{"formula": "hexagonal GaN", "case": "Be incorporated on the Ga sublattice next to Zn incorporated on the Ga sublattice, charge -1, spin 1/2, about C1 symmetry, nucleus: Ga with 4 N at 1.94 to 1.95 Å, 1.95 Å from the atom with the most spin", "xc": "DD-PBE0 on HSE06 geometries", "quadrupole coupling eQVzz/h of ⁶⁹Ga [MHz]": 6.53, "net spin on the atom (in its Voronoi cell) [electrons]": -0.004}